RPBE run on silicon [Fd-3m, #227], ordered alloy formed by replacing 1 out of every 16 Si atoms with Zn, neutral Si15Zn cell of symmetry F-43m, in tension along [111], other stresses relaxed finished: true stress σ at a tensile strain of 1% = 1.18 GPa, true stress σ at a tensile strain of 2.5% = 2.75 GPa, true stress σ at a tensile strain of 5% = 5.34 GPa, true stress σ at a tensile strain of 7.5% = 8.28 GPa, true stress σ at a tensile strain of 10% = 11.2 GPa, true stress σ at a tensile strain of 12.5% = 13.7 GPa
PBEsol run on alpha-cristobalite SiO₂ (101) surface carrying 4.9 × 10¹⁴ single silanols/cm², band of the Si-O stretch of OH bonded to Si (mixed with the motion of the slab's own bonds; the higher in wavenumber of 2 such; one mode per cell) at the reacting site before the step O-Hf(C5H5)(NMe2)2* → O-HfH(C5H5)(NMe2)* + MeN=CH2 (earlier: HfCp(NMe2)3 binds at O-H and loses NMe2 as HNMe2), 1.6 nm² cell (remark: such values missed their lab check in r2SCAN+rVV10) finished: vibrational frequency in the harmonic approximation = 981 1/cm
r2SCAN+rVV10 run on rearranged form of bare C54-TiSi2(001), after adsorbing 15.3 Cl per nm², removal of one surface atom as TiCl4(g), 1.57 nm² cell (remark: not checked against measurements; a rebuilt layer, which a real surface needn't reach; an upper bound) finished: energy cost of removal at the easiest site found, with any ligands abstracted from the surface = 0.64 eV
optB88-vdW//rev-vdW-DF2 run on elementary step *RuCl₄ + *AlH₃ → *AlH₃Cl + *RuCl₃ on the Ru(0001) surface (remark: the same calculation in rev-vdW-DF2 missed its lab check; the saddle is only one stage's, and another may be higher; DFT didn't follow the whole path) finished: transition-state energy relative to the separately adsorbed reactants = 0.39 eV
rev-vdW-DF2 run on BH3 adsorbed on Rh(111) precovered with 4.0 Cl per nm², 1.01 nm² cell finished: net QTAIM charge on the adsorbate = -0.06 e, work function change upon adsorption, ΔΦ = 0.05 eV, harmonic ν_max of the adsorbate = 1895 1/cm
r2SCAN ΔSCF run on alpha-alumina, N–Si complex (N_O–Si_Al), charge 0, atom: O with 1 Si at 1.79 Å and 3 Al at 1.91 to 2.05 Å, 1.8 Å from the defect (remark: such values missed their lab check) finished: binding-energy shift of the O 1s photoemission peak from its position in the defect-free material = 0.37 eV, initial-state term of ΔEB(O 1s) (defective minus perfect crystal) = 0.52 eV, final-state term of the O 1s CLS (referenced to the defect-free bulk) = -0.15 eV
PBE0-D3(BJ)/SMD//B3LYP-D4 run on Si-N bond breaking by H2O (H₃PO₄-assisted, aqueous, Si3N4 cluster model Si(OH)₃-NHSi(OH)₃), 3 further explicit waters, etchant at 1 mol/L, associative path (remark: this method missed its lab check; ωB97M-V's Si-N barriers are far below those from measured etch rates) finished: overall free-energy barrier ΔG‡ (25 °C, largest climb from the reactants or any earlier minimum) = 43.2 kJ/mol, log10 of the Eyring rate constant per bond (s⁻¹) at 25 °C and 1 M etchant = 5.2
DD-PBE0 on HSE06 geometries run on zinc blende SiGe, C interstitial defect (Cᵢ), an ordered alloy, charge +1, spin 1/2, about C2v symmetry, nucleus: Si with 4 Ge at 2.33 to 2.41 Å, 3.49 Å from the atom with the most spin, mean of 2 alike (remark: sensitive to the k-mesh) finished: integrated spin magnetization in the atom's Voronoi volume = 0.027 electrons
r2SCAN molecular dynamics run on clean Pt(111) surface, one impact of a neutral 6.8 eV Xe atom, incident at 45° from the normal, on a line that passes 0.44 Å from Pt at the top and 1.89 Å from Pt at the top, slab at 0 K, depths below the host's highest atom, negative above it (remark: one trajectory, not a mean) finished: projectile depth d(t = 130.1 fs) = -1.82 Å, projectile depth d(t = 136.1 fs) = -1.83 Å, projectile depth d(t = 194.8 fs) = -2.59 Å, projectile depth d(t = 222.9 fs) = -3.05 Å, projectile depth d(t = 251 fs) = -3.51 Å, projectile depth d(t = 307.3 fs) = -4.43 Å
r2SCAN run on In₂O₃ in the amorphous state, O atom (bonded to 4 In; 2.99 Å from the defect) at an O vacancy (charge +2; the missing O was bonded to 3 In; nearest metals In at 2.5 Å, In at 2.9 Å, In at 3.2 Å, In at 3.6 Å and In at 3.8 Å) (remark: such values missed their lab check; a learned potential made the glass; includes a lasting rearrangement of the glass) finished: ¹⁷O quadrupole coupling constant (C_Q) = -1.76 MHz, electric-field-gradient (EFG) asymmetry η = 0.27
r2SCAN on r2SCAN+rVV10 geometries run on Ir(111), with a quarter layer of O in fcc hollows (2×2), intact adsorbed AlEt3, coverage 0.98 per nm² (remark: at best metastable, as a reacted form is lower) finished: work function after adsorption = 4.94 eV
RPBE//rev-vdW-DF2 run on scission of chemisorbed SiHI₂ into adsorbed SiHI and adsorbed I on CsCl-type RuSi(110) with Ru/Si termination (remark: not checked against measurements) finished: reaction energy relative to isolated adsorbed species, without coadsorbate interactions = -0.08 eV
a collision-limit estimate on PBE0-D3(BJ) run on the gas-phase reaction Sb(OtBu)3 → Sb(OtBu)2 + OtBu (remark: not checked against measurements) finished: log10 k∞ (s⁻¹), upper bound, 200 °C = -13.1, log10 k∞ (s⁻¹), upper bound, 300 °C = -7.1, log10 k∞ (s⁻¹), upper bound, 400 °C = -3.0
r2SCAN+rVV10 with HSE06 band edges run on trigonal tellurium, As interstitial defect (Asᵢ) (remark: an unsure finite-size correction; a lower state may be missing; spin-orbit coupling matters here, and is left out; a charge may not be stable; this method missed its lab check) finished: charge-state transition level (3+/+) referenced to the VBM = 0.15 eV, charge-state transition level (3+/+) under the CBM = 0.46 eV, charge-state transition level (+/0) referenced to the VBM = 0.39 eV, charge-state transition level (+/0) under the CBM = 0.22 eV, charge-state transition level (0/-) referenced to the VBM = 0.43 eV, charge-state transition level (0/-) under the CBM = 0.18 eV
HSE06 (partly with r2SCAN force constants) + T-matrix and Boltzmann transport run on C [Fd-3m], Ni on C's site, charge +1, 1 unpaired electron, no free-carrier scattering, 1e20 defects/cm³ (remark: the same calculation in r2SCAN missed its lab check on dopants that give free carriers; leaves out scattering by the defect's spin or reorientation; rough, as its spin state depends on the k-points; rough, as a distortion around the defect is nearly unstable) finished: mode-averaged phonon scattering rate at 4 THz due solely to defect-induced mass disorder = 0.77 ns⁻¹, mode-averaged phonon scattering rate at 6 THz due solely to defect-induced mass disorder = 5.8 ns⁻¹, mode-averaged phonon scattering rate at 8 THz due solely to defect-induced mass disorder = 37 ns⁻¹, mode-averaged phonon scattering rate at 12 THz due solely to defect-induced mass disorder = 370 ns⁻¹, mode-averaged phonon scattering rate at 16 THz due solely to defect-induced mass disorder = 91 ns⁻¹, mode-averaged phonon scattering rate at 24 THz due solely to defect-induced mass disorder = 74 ns⁻¹
binary-encounter-Bethe (BEB) theory on Hartree-Fock orbitals with an ωB97M-V threshold run on gaseous HfEt, name: ethylhafnium (remark: not checked against measurements; its ionization threshold is unsure; Hartree-Fock's electronic state may differ from DFT's) finished: maximum total electron ionization cross section σ_max = 12.2 Å², electron energy at the peak of the ionisation cross section = 58 eV
PBEsol run on polar o-Hf₀.₅Zr₀.₅O₂ with 6.25% of the cations replaced by Ca and 3.12% of the O sites left vacant as compensation, stress-free, one quasi-random Hf15Zr15Ca2O62 cell, uniform polarization reversal with oxygen crossing the cation planes, through Pbcm (remark: the same calculation in r2SCAN+rVV10 missed its lab check; real films switch at far lower fields) finished: homogeneous-switching coercive field from the path's steepest slope, forward = 18.1 MV/cm, backward intrinsic coercive field (maximum-slope estimate from the switching path) = 18.1 MV/cm
DD-r2SCAN run on IGZO [P2/m, #10], N interstitial defect (Nᵢ), with its cations ordered, in its lowest form at each charge (remark: not checked against measurements) finished: charge-state +2 relaxation volume, Fermi level pinned to the valence band edge = 16.7 Å³, defect relaxation volume in charge state +2 at EF = E_CBM = 24.1 Å³
harmonic transition-state theory on RPBE//rev-vdW-DF2 run on reaction acac* → CH3C(CH)O* + CH3CO* on Al-terminated RuAl(100), acac: acetylacetonate finished: lg(k_fwd/s⁻¹) at 200 °C = 9.4, lg(k_fwd/s⁻¹) at 300 °C = 10.0, lg(k_fwd/s⁻¹) at 400 °C = 10.5, log10 kb (s⁻¹ per site, unit coverages) at 300 °C = 7.8
HSE06-D3(BJ)//r2SCAN+rVV10 run on clean strained Si(001)-(2×1), ε∥ = +3.0%, reaction Ga (second layer) + Si (top layer) → Ga (top layer) + Si (second layer) (direct exchange between the top two layers; the two bonded atoms swap places directly, with no adatom or vacancy to help), 2.51 nm² cell (remark: not checked against measurements; a bare dimer is flat rather than buckled in some state; a structure isn't fully relaxed; its electronic state is in doubt; on this stretched face a flat dimer may be lower; other bonds change too) finished: barrier height = 1.79 eV, Ea,rev = 2.31 eV
r2SCAN run on H_i defect in amorphous In-Ga-Zn oxide, cation ratio In:Ga:Zn = 3:2:1, mean over sites (remark: a learned potential made the glass; not checked against measurements) finished: minimum activation energy for a single proton jump to another O, charge state +1 = 0.63 eV
optB88-vdW on rev-vdW-DF2 geometries run on pristine TiN(100), ordered monolayer of the carboxylic acid C13H26O2 (R-COOH → RCOO* + ½ H2, R = dodecyl), 3.74 molecules per nm², 1 per cell (remark: this kind of calculation missed its lab check; such changes were mostly too negative; noisy by about 0.05 eV) finished: overlayer-induced change in work function ΔW = 0.21 eV
r2SCAN+rVV10 run on monoclinic (P21/c) ZrO2 with Y on 3.12% of the cation sites and V on 3.12% of the cation sites, stress-free, one quasi-random Zr30YVO64 cell (remark: not checked against measurements) finished: Hill-averaged bulk modulus = 155 GPa, G_VRH = 82 GPa
r2SCAN run on Si3Ge (P-4m2) with In on 0.694% of the Si sites (2.5×10²⁰ cm⁻³), ordered alloy, periodic array of neutral dopants, site beside 2 Si and 2 Ge, at the undoped r2SCAN lattice, site symmetry mm2 (remark: not checked against measurements; another form is close in energy, and other methods may prefer it) finished: stress-free strain along c = 0.162 %, strain normal to the c axis if the cell were allowed to relax = 0.067 %, linear lattice strain per unit dopant concentration = 3.92 Å³, computed bandgap shift caused solely by the dopants' lattice strain = 0.002 eV
DLPNO-CCSD(T)/CBS//B3LYP-D4 plus ωB97M-V/SMD solvation run on HF₂⁻-induced splitting of the B–O bond in the borosilicate glass model B(OH)₂-OSi(OH)₃ under aqueous conditions, 3 further explicit waters, etchant at 1 mol/L, associative path (remark: this method missed its lab check; a lower path may exist) finished: overall free-energy barrier ΔG‡ (25 °C, largest climb from the reactants or any earlier minimum) = 39.7 kJ/mol, log10 of the Eyring rate constant per bond (s⁻¹) at 25 °C and 1 M etchant = 5.8
HSE06 ΔSCF on r2SCAN+rVV10 geometries run on hydroxyl-covered monoclinic HfO₂(-111) with OH densities of 2.3 nm⁻² (terminal) and 2.3 nm⁻² (bridging), C atom (bonded to 3 H, N and Hf) of intact adsorbed Hf(NEtMe)4, coverage 0.76 per nm² (remark: not checked against measurements) finished: XPS chemical shift of C 1s referenced to C bonded to 3 H and one N in TEMAHf vapor = -0.93 eV
PBE0-D3(BJ) on r2SCAN+rVV10 geometries run on hydrogenated amorphous carbon with 36 atomic percent hydrogen (simulated as C₉₆H₅₄), one CO2 molecule, at one cell's bottleneck, in a ring of 24 C atoms, centred 2.03 Å from the nearest atom of the undisturbed glass, closest contact O to H 1.91 Å (remark: not checked against measurements; the glass is a bond-switching model; for the intact gas, which may also react with the glass) finished: permeation activation energy EP (maximum along the most favorable pathway through the glass, measured from the free gas) = 0.88 eV, diffusion barrier (highest point on the lowest-barrier path through the glass, relative to the lowest-energy site) = 1.26 eV
rev-vdW-DF2 run on OH adsorbate on γ-phase TiAl(110) with Al termination finished: net QTAIM charge on the adsorbate = -0.97 e, ΔΦ (after minus before adsorption) at one adsorbate per 1.37 nm² = -0.13 eV, harmonic ν_max of the adsorbate = 3525 1/cm
r2SCAN run on amorphous In-Zn oxide (In:Zn = 1:3), In atom (bonded to 5 O; 3.72 Å from the defect) at an O vacancy holding two H (charge +2; as one H on metal and a hydroxyl; the missing O was bonded to 1 In and 3 Zn; nearest metals Zn at 1.9 Å, Zn at 1.9 Å, In at 2.4 Å, Zn at 2.5 Å and Zn at 3.0 Å) (remark: such values missed their lab check, which had only other elements; a learned potential made the glass; the sign means little, as η is near 1) finished: nuclear quadrupole interaction constant C_Q(¹¹⁵In) = 270 MHz, electric-field-gradient (EFG) asymmetry η = 0.97
B2GP-PLYP-D3(BJ)//ωB97X-D3(BJ) run on SiBr + F⁺ + 2e⁻ channel in the electron ionization of gas-phase SiFBr (remark: not checked against measurements) finished: thermochemical threshold at 0 K = 23.57 eV
ωB97M-V/SMD//B3LYP-D4 run on cleavage of the Si–O bond in Si(CH₃)(OH)₂-OSiH₃, a molecular model of low-k organosilicate glass, by aqueous HF, 3 further explicit waters, etchant at 1 mol/L, associative path (remark: this method missed its lab check) finished: free energy of the pre-reaction complex with respect to the isolated reactants at 25 °C = 17.8 kJ/mol, free energy of TS1 (Si–F formation with H transfer) relative to the isolated reactants at 25 °C = 71.5 kJ/mol, Gibbs free energy of the first intermediate (adduct) relative to the separated reactants at 25 °C = 64.2 kJ/mol, G_rel of intermediate 2 (adduct, 25 °C, reference: reactants at infinite separation) = 45.0 kJ/mol, Gibbs energy ΔG of the post-reactive complex relative to the reactants at infinite separation (25 °C) = 8.8 kJ/mol
ωB97M-V//ωB97X-D3(BJ) run on gaseous InMe2(OH), name: hydroxodimethylindium finished: RMS radius of the excess-electron orbital in the relaxed anion = 2.3 Å